{"formula": "monoclinic Y4Rh2Zn5", "sg": "P2/m, no. 10", "xc": "r2SCAN", "elastic constant C11 [GPa]": 124, "elastic constant C12 [GPa]": 48.4, "elastic constant C13 [GPa]": 54.1, "elastic constant C22 [GPa]": 87.4, "elastic constant C23 [GPa]": 64.1, "elastic constant C33 [GPa]": 97.8}
{"formula": "triclinic AgP10", "sg": "P-1, no. 2", "xc": "r2SCAN+rVV10", "elastic constant C24 [GPa]": -24.1, "elastic constant C25 [GPa]": 1.7, "elastic constant C26 [GPa]": -5.8, "elastic constant C34 [GPa]": -40.0, "elastic constant C35 [GPa]": -3.0, "elastic constant C36 [GPa]": -2.5}
{"formula": "trigonal Sr3CuTe2O9", "sg": "P-3m1, no. 164", "xc": "r2SCAN", "elastic constant C11 [GPa]": 200, "elastic constant C12 [GPa]": 102, "elastic constant C13 [GPa]": 89.0, "elastic constant C33 [GPa]": 222, "elastic constant C44 [GPa]": 34.5, "elastic constant C14 [GPa]": 18.3}
{"formula": "monoclinic silver(II) oxide (AgO)", "sg": "P2_1/c, no. 14", "xc": "r2SCAN", "elastic constant C44 [GPa]": 18.8, "elastic constant C55 [GPa]": 25.2, "elastic constant C66 [GPa]": 36.0, "elastic constant C15 [GPa]": 12.9, "elastic constant C25 [GPa]": 2.7, "elastic constant C35 [GPa]": -18.7}
{"formula": "orthorhombic Ca4BiNTe", "sg": "Cmcm, no. 63", "xc": "r2SCAN+rVV10", "elastic constant C44 [GPa]": 23.6, "elastic constant C55 [GPa]": 44.3, "elastic constant C66 [GPa]": 23.4}
{"formula": "tetragonal protactinium dicarbide (PaC2)", "sg": "I4/mmm, no. 139", "xc": "r2SCAN", "remark": "elastically unstable", "elastic constant C11 [GPa]": 264, "elastic constant C12 [GPa]": 168, "elastic constant C13 [GPa]": 62.6, "elastic constant C33 [GPa]": 655, "elastic constant C44 [GPa]": -39.8, "elastic constant C66 [GPa]": 109}
{"formula": "cubic SrCa12Ag6", "sg": "Im-3, no. 204", "xc": "r2SCAN", "elastic constant C11 [GPa]": 37.5, "elastic constant C12 [GPa]": 15.5, "elastic constant C44 [GPa]": 6.0}
{"formula": "rhombohedral Zr2Ni3Sn2", "sg": "R3m, no. 160", "xc": "r2SCAN", "elastic constant C11 [GPa]": 226, "elastic constant C12 [GPa]": 115, "elastic constant C13 [GPa]": 96.0, "elastic constant C33 [GPa]": 208, "elastic constant C44 [GPa]": 57.3, "elastic constant C14 [GPa]": -15.1}
{"formula": "Rh3IrZn4", "sg": "P4/mmm", "xc": "r2SCAN", "elastic constant C11 [GPa]": 279, "elastic constant C12 [GPa]": 165, "elastic constant C13 [GPa]": 168, "elastic constant C33 [GPa]": 277, "elastic constant C44 [GPa]": 117, "elastic constant C66 [GPa]": 119}
{"formula": "monoclinic ScTiW2C3", "sg": "Cm, no. 8", "xc": "r2SCAN", "elastic constant C44 [GPa]": 149, "elastic constant C55 [GPa]": 123, "elastic constant C66 [GPa]": 174, "elastic constant C15 [GPa]": 61.6, "elastic constant C25 [GPa]": 11.6, "elastic constant C35 [GPa]": 76.1}
{"formula": "Sr3SbP", "sg": "P21/c", "xc": "r2SCAN+rVV10", "elastic constant C44 [GPa]": 22.7, "elastic constant C55 [GPa]": 15.8, "elastic constant C66 [GPa]": 19.8, "elastic constant C15 [GPa]": -1.0, "elastic constant C25 [GPa]": -1.2, "elastic constant C35 [GPa]": -5.8}
{"formula": "tetragonal Ti3Au2Ga", "sg": "P4/mmm, no. 123", "xc": "r2SCAN", "elastic constant C11 [GPa]": 221, "elastic constant C12 [GPa]": 77.7, "elastic constant C13 [GPa]": 115, "elastic constant C33 [GPa]": 207, "elastic constant C44 [GPa]": 94.4, "elastic constant C66 [GPa]": 42.6}
{"formula": "C13H10ClNO", "sg": "P-1", "xc": "r2SCAN+rVV10", "elastic constant C11 [GPa]": 26.0, "elastic constant C12 [GPa]": 12.6, "elastic constant C13 [GPa]": 6.2, "elastic constant C22 [GPa]": 16.2, "elastic constant C23 [GPa]": 5.4, "elastic constant C33 [GPa]": 43.0}
{"formula": "hexagonal Ba3MnTi2O9", "sg": "P6_3mc, no. 186", "xc": "r2SCAN+U", "elastic constant C11 [GPa]": 260, "elastic constant C12 [GPa]": 84.0, "elastic constant C13 [GPa]": 58.9, "elastic constant C33 [GPa]": 269, "elastic constant C44 [GPa]": 68.2}
{"formula": "Ca3Ga2Si3O12 garnet", "xc": "r2SCAN", "elastic constant C11 [GPa]": 298, "elastic constant C12 [GPa]": 96.8, "elastic constant C44 [GPa]": 89.2}
{"formula": "ZrPdAl5", "sg": "P4/mmm", "xc": "r2SCAN", "elastic constant C11 [GPa]": 219, "elastic constant C12 [GPa]": 39.7, "elastic constant C13 [GPa]": 79.6, "elastic constant C33 [GPa]": 206, "elastic constant C44 [GPa]": 61.8, "elastic constant C66 [GPa]": 54.1}
{"formula": "tetragonal Y2CuZnAs2O2", "sg": "P-4m2, no. 115", "xc": "r2SCAN", "elastic constant C11 [GPa]": 173, "elastic constant C12 [GPa]": 65.7, "elastic constant C13 [GPa]": 51.1, "elastic constant C33 [GPa]": 112, "elastic constant C44 [GPa]": 30.5, "elastic constant C66 [GPa]": 54.6}
{"formula": "monoclinic Pt3Ga4", "sg": "C2/m, no. 12", "xc": "r2SCAN", "elastic constant C46 [GPa]": 0.2}
{"formula": "monoclinic C12H10N2O", "sg": "Pc, no. 7", "xc": "r2SCAN+rVV10", "elastic constant C46 [GPa]": -0.7}
{"formula": "HfSi", "sg": "Cmcm", "xc": "r2SCAN", "elastic constant C44 [GPa]": 84.8, "elastic constant C55 [GPa]": 164, "elastic constant C66 [GPa]": 92.2}
{"formula": "cubic CuCo4S8", "sg": "F-43m, no. 216", "xc": "r2SCAN", "elastic constant C11 [GPa]": 133, "elastic constant C12 [GPa]": 62.3, "elastic constant C44 [GPa]": 24.6}
{"formula": "tetragonal Zr5Si2Sb", "sg": "I4/mcm, no. 140", "xc": "r2SCAN", "elastic constant C11 [GPa]": 260, "elastic constant C12 [GPa]": 62.0, "elastic constant C13 [GPa]": 84.8, "elastic constant C33 [GPa]": 174, "elastic constant C44 [GPa]": 74.0, "elastic constant C66 [GPa]": 80.7}
{"formula": "Cu2MnSiS4", "sg": "I-42m", "xc": "r2SCAN", "elastic constant C11 [GPa]": 111, "elastic constant C12 [GPa]": 74.9, "elastic constant C13 [GPa]": 67.4, "elastic constant C33 [GPa]": 105, "elastic constant C44 [GPa]": 41.4, "elastic constant C66 [GPa]": 43.9}
{"formula": "rhombohedral LiGdSeS", "sg": "R3m, no. 160", "xc": "r2SCAN", "elastic constant C11 [GPa]": 101, "elastic constant C12 [GPa]": 31.4, "elastic constant C13 [GPa]": 21.3, "elastic constant C33 [GPa]": 68.0, "elastic constant C44 [GPa]": 16.2, "elastic constant C14 [GPa]": -7.7}